Simulation summary

formula  system  functional  remark  E_rel with respect to N_ads [eV]
N absorbed interstitially just under the Al-terminated RuAl(100) surface  the most weakly bound atom of an adsorbed layer of 9.8 N atoms/nm² (7 per cell), with the others left on the surface, most stable site up to 2.15 Å deep  rev-vdW-DF2  this method missed its lab check on pure metals  1.21
subsurface nitrogen occupying an interstitial position in Si-terminated tetragonal MoSi2(112)  the most weakly bound atom of an adsorbed layer of 4.8 N atoms/nm² (4 per cell), with the others left on the surface, most stable site up to 2.15 Å deep  r2SCAN+rVV10 on rescaled rev-vdW-DF2 geometries  the same calculation in rev-vdW-DF2 missed its lab check on pure metals  1.72